compound & symmetry & system & functional & remark & formation enthalpy [eV/atom] & experiment \\
\hline
α-gallium oxide & #167 & - & r2SCAN+D3(BJ) & doubtful: it includes the strain energy of another functional's geometry & -2.1 & Ga2O3 (C2/m): formation enthalpy = -1080 kJ/mol (298 K) \\
Ge5Si3C4 & Pm & - & revTPSS & doubtful: it includes the strain energy of another functional's geometry & 0.4 & - \\
ordered PbHf0.5Zr0.5O3 & #87 & - & MACE-MPA-0 (machine-learned potential) & - & -2.7 & - \\
HfTiN2 & P4/mmm & - & r2SCAN meta-GGA & doubtful: it includes the strain energy of another functional's geometry & -2.0 & - \\
cesium bismuth molybdate (CsBiMo2O8) & #164 & - & DFT (PBEsol) & - & -2.0 & - \\
ordered SrZr0.5Hf0.5O3 & #225 & - & DFT (PBEsol) & - & -3.4 & - \\
FeCo2Ni & #187 & - & DFT (PBEsol) & - & 0.0 & - \\
LiLa4MnO8 & #65 & - & PBE+U & - & -3.4 & - \\
Ga2AlSb3 & #9 & - & RPBE & doubtful: it includes the strain energy of another functional's geometry & -0.2 & - \\
ordered Hf0.25Zr0.75Se2 & #65 & - & DFT (PBEsol) & - & -1.0 & - \\
Sr4IrCrO8 & Cmmm & - & PBE+U & - & -2.6 & - \\
Fe2Pt2Pd3 & #139 & - & DFT (PBE) & - & -0.1 & - \\
BiTiO3 & #167 & - & MS2 & doubtful: it includes the strain energy of another functional's geometry & -2.1 & - \\
InSc3O6 & R3 & - & optB88-vdW & doubtful: it includes the strain energy of another functional's geometry & -3.4 & - \\
Ti3SiO8 & #148 & - & SevenNet-0 (machine-learned potential) & - & -2.8 & - \\
4H-silicon carbide & - & initial structure: P63mc & DFT (PBEsol) & - & -0.3 & formation enthalpy = -66.6 kJ/mol (4H) \\